Simulation summary

When MnCmGeO$_5$ in P-1, #2 is calculated with r2SCAN+U, the site moments (Cm) is 6.37 μB. We ran r2SCAN on CaCu3Ir4O12 in Im-3 and found that its site moments (Cu) is -0.42 μB, its site moments (Ir) is 0.31 μB and its site moments (O) is 0.04 μB. We ran r2SCAN on BaRu$_3$O$_{12}$ in R3c, #161 and found that its site moments (Ru) is 0.25 μB. We ran r2SCAN on CaCuMg$_6$O$_8$ in P4/mmm, #123 and found that its site moments (Cu) is 0.64 μB. We ran r2SCAN on TiCo$_4$Cu in F-43m, #216 and found that its site moments (Ti) is -0.81 μB and its site moments (Co) is 1.77 μB. When CmFe$_2$AsN in Cmcm, #63 is calculated with r2SCAN, the site moments (Cm) is 6.50 μB. We ran r2SCAN+U+rVV10 on Cs$_3$VCl$_6$ in P2$_1$/c, #14 and found that its site moments (V) is 1.76 μB. We ran r2SCAN+U on Nb2PuO8 in C2/m and found that its site moments (Pu) is 1.66 μB. We ran r2SCAN+U+rVV10 on Rb$_2$KCrI$_6$ in R-3, #148 and found that its site moments (Cr) is 3.19 μB and its site moments (I) is -0.05 μB. We ran r2SCAN+U on SrFePuO6 in P-31c and found that its site moments (Fe) is 3.96 μB, its site moments (Pu) is 1.21 μB and its site moments (O) is 0.05 μB. We ran r2SCAN on Ba$_4$LuRe$_2$O$_{12}$ in R-3m, #166 and found that its site moments (Re) is 0.21 μB. We ran r2SCAN on CoRh$_2$Pt in P4/mmm, #123 and found that its site moments (Co) is 2.28 μB, its site moments (Rh) is 0.57 μB and its site moments (Pt) is 0.20 μB. When BaMnNiP$_2$ in I-4m2, #119 is calculated with r2SCAN, the site moments (Mn) is 3.21 μB, the site moments (Ni) is -0.31 μB and the site moments (P) is -0.10 μB. When Mg$_{14}$FeSb in P-6m2, #187 is calculated with r2SCAN, the site moments (Fe) is 3.16 μB. When CsTlCrCl6 in P312 is calculated with r2SCAN+U+rVV10, the site moments (Tl) is -0.26 μB, the site moments (Cr) is 2.69 μB and the site moments (Cl) is -0.09 μB. We ran r2SCAN+rVV10 on BaPaBr$_6$ in C2/m, #12 and found that its site moments (Pa) is 0.96 μB.